compound & symmetry & case & method & remark & result \\
\hline
Cd4Ta3SbO14 & R-3m & (11-20) surface & DFT-r2SCAN & - & surface energy 2.15 J/m2 \\
Pb2Zr11N10 & R-3m & - & DFT-r2SCAN & - & formation energy -1.70 eV/atom \\
triclinic strontium chromium tin oxide (Sr8CrSn7O24) & P-1, triclinic & (1-10) facet & DFT-r2SCAN & may be polar & surface energy 1.40 J/m2 \\
W6Mo3Se26S16 & P3 & - & HSE06+D3 & - & calculated least direct gap 2.03 eV; calculated band gap with spin-orbit coupling 1.89 eV; density 5.41 g/cm³; energy above competing phases 69 meV/atom \\